{"compound": "Co", "space_group": "P63/mmc", "system": "cleavage through a sheet of Cu on Co sites in the (0001) plane, 4.78 Cu per nm² or 1 per 4 primitive cells of the plane, neutral cell, cut between atomic planes 1.98 Å apart", "method": "r2SCAN on rescaled PBEsol geometries", "remark": "the same calculation in PBEsol missed its lab check", "relaxed ΔW_sep per Cu atom (bulk-to-surface E_seg, negative if embrittling) [eV]": -0.26, "change in relaxed work of separation ΔW_sep/W_sep,0 relative to the pure crystal [%]": -4.5}